| Crystal | Case | Theory | Remark | Energy of the most stable bound state found, relative to the separated reactants [eV] | Energy of the separated products relative to the most strongly bound state found [eV] |
|---|---|---|---|---|---|
| (010) surface of fluorinated β-Ga₂O₃, 11.6 F atoms/nm² | ligand transfer F* + Al(CH3)3 → CH3* + AlF(CH3)2, which hands CH3 to a top Ga atom (originally bonded to 3 F and 2 O), surface area of 1.37 nm² per cell | HSE06-D3(BJ)//r²SCAN+rVV10 | not checked against measurements; the surface is metastable, as it has a lower form | -3.55 | 2.20 |